According to hybrid DFT (HSE06), the N–Ag complex (N_O–Ag_Zn) in ZnO (zinc oxide) (charge +2, spin 1, about Cs symmetry, nucleus: Zn with 3 O at 1.91 to 1.93 Å and 1 N at 2.05 Å, 2.05 Å from the atom with the most spin) (remark: rough, as it's sensitive to the k-mesh; the isotropic part lacks core polarization) has an isotropic part of the zinc-67 hyperfine coupling of 7.47 MHz and an axial hyperfine parameter b(⁶⁷Zn) (where A∥ = a + 2b) of 3.49 MHz.